Calculated properties

zinc blende SiGe (F-43m), nearest-neighbor P(Ge)–Ga(Si) pair, an ordered alloy, charge 0, atom: P with 3 Si at 2.33 Å and 1 Ga at 2.44 Å, part of the defect by PBEsol ΔSCF on r2SCAN geometries (remark: such values missed their lab check, which had only other elements; one k-point can split like atoms by about 0.3 eV) → P 2p BE shift referenced to the phosphorus-on-germanium defect with charge +1 -0.61 eV
zinc-blende InP (F-43m), Cd on In's site next to S on P's site, charge 0, atom: P with 1 Cd at 2.52 Å and 3 In at 2.53 to 2.54 Å, 2.5 Å from the defect by PBEsol ΔSCF on r2SCAN geometries (remark: such values missed their lab check, which had only other elements; one k-point can split like atoms by about 0.3 eV) → ΔBE(P 2p) vs. defect-free bulk -0.21 eV
cubic gallium monophosphide, Li(Ga), charge -2, atom: P with 3 Ga at 2.31 Å and 1 Li at 2.35 Å, 2.3 Å from the defect by HSE06 ΔSCF on r2SCAN geometries (remark: such values missed their lab check, which had only other elements; one k-point can split like atoms by about 0.3 eV) → ΔBE(P 2p) vs. defect-free bulk -1.33 eV
wurtzite GaN (P63mc), P on N's site next to a vacancy of Ga, charge -3, atom: P with 3 Ga at 2.23 to 2.24 Å, part of the defect by r2SCAN ΔSCF (remark: such values missed their lab check, which had only other elements) → P 2p BE shift referenced to the phosphorus-on-gallium defect with charge +2 -7.81 eV, initial-state component of the P 2p XPS chemical shift, referenced to phosphorus substituting for gallium in the +2 charge state -7.23 eV, final-state contribution to the P 2p core-level shift relative to P on the Ga site in charge state +2 -0.58 eV
overlayer of Al2O3 on (001)-oriented InP terminated by indium atoms, P atom (bonded to 1 P at 2.16 Å and 3 In at 2.48 to 2.70 Å; bonded to the added P; 2.4 Å into the InP from the interface) at P on In's site (charge +2; 0.4 Å into the InP from the interface) in a stack by PBEsol ΔSCF on HSE06 geometries (remark: atoms' shifts narrowly missed their lab check; one small model of the interface; includes a wider rearrangement of the stack; atoms move off their sites) → P 2p core-level shift relative to the same atom in the defect-free structure 1.13 eV, initial-state contribution to the P 2p core-level shift relative to the same atom without the defect 0.91 eV, P 2p ΔBE, final-state part (with defect minus without, same atom) 0.22 eV
α-quartz germanium(IV) oxide (P3121), nearest-neighbor P(Ge)–Hf(Ge) pair, charge +1, atom: P with 4 O at 1.52 to 1.55 Å, part of the defect by r2SCAN ΔSCF (remark: such values missed their lab check, which had only other elements) → P 2p BE shift referenced to the phosphorus-on-germanium defect with charge +1 -0.21 eV, initial-state component of the P 2p XPS chemical shift, referenced to phosphorus substituting for germanium in the +1 charge state -0.23 eV, final-state contribution to the P 2p core-level shift relative to P on the Ge site in charge state +1 0.02 eV